At the r²SCAN molecular dynamics level, one impact of a neutral 15 eV Ar atom on bare Si(100), with buckled dimers (p(2×2)) (incident along the normal, aimed at a point 0.1 Å from the middle of the widest gap between the top atoms, on a line that passes 2.00 Å from Si 1.4 Å below the top and 0.10 Å from Si 2.7 Å below the top, slab at 0 K) (remark: one trajectory, not a mean) shows an E_kin of the remaining atoms at the final time step (702 fs) of 4.15 eV, a final ΔE_pot (t = 702 fs) of 4.55 eV and a dissipated energy E_diss from damping that mimics the surrounding solid (end of run, 702 fs) of 6.04 eV.
According to r²SCAN molecular dynamics, one impact of a neutral 14.3 eV Xe atom on adsorbate-free Pt(111) (θi = 45° from the normal, impact parameters b1 = 1.61 Å and b2 = 1.20 Å (both top-layer Pt), Ts = 0 K) (remark: one trajectory, not a mean) has an E_kin of the remaining atoms at the final time step (339 fs) of 2.58 eV, a final ΔE_pot (t = 339 fs) of 1.68 eV and a dissipated energy E_diss from damping that mimics the surrounding solid (end of run, 339 fs) of 2.00 eV.